Simulation summary

At the HSEsol level, AlGaN₄Y₂ [No. 156] shows a computed Eg (direct) of 2.486 eV.
At the HSE06@PBE level, InAl2As3 [Imm2] (on the lattice of InAl2P3) shows a computed energy band gap of 1.84 eV.
According to PBE+D3(BJ), ScSe [P-3m1] (-1% biaxial strain in the (0001) plane) has a density of electronic states g(E) within roughly 0.4 eV on either side of the Fermi level of 0.460 states/eV per atom, an E_strained − E_unstrained of 1.742 meV atom⁻¹ and an average in-plane stress (σxx + σyy)/2 (tensile > 0) of -1.246 GPa.
According to DFT (PBE), HfO₈Ti₃ [No. 71] (-1% strain applied along the [010] axis) has a cell length a of 6.626 Å, a lattice parameter b of 6.609 Å, a lattice parameter c of 12.19 Å, a mass density of 5.600 g/cm^3, a ⟨dNN⟩ of 1.969 Å and a shortest bond length from Hf to its first coordination sphere of 2.065 Å.
According to DFT (PBE), YCu4Al8 [I4/mmm] (+3% uniaxial strain along [110]) has a cell length a of 8.935 Å, a lattice parameter c of 5.122 Å, a mass density of 4.543 g/cm^3, a ⟨dNN⟩ of 2.646 Å, a shortest bond length from Al to its first coordination sphere of 2.576 Å and a distance from Al to its farthest first-shell neighbor of 3.205 Å. Experimentally, unstrained YCu4Al8 (Mn12Th type, I4/mmm) has a = 8.748, c = 5.146 Å.
At the DFT (PBEsol) level, 3R-CuO₂Rh (+1.6% uniaxial deformation along [11̄00], cell otherwise fixed) (remark: doubtful) shows a reciprocal of the direction-averaged inverse hole effective mass of 1.877 mₑ.
According to DFT-LDA, Cr₂N₅Nb₃ [No. 187] has an atomic volume of 9.4 Å³/atom.
According to BLYP, alpha-Ga₄GeO₈ (at 12 GPa) has a computed Eg (direct) of 2.313 eV.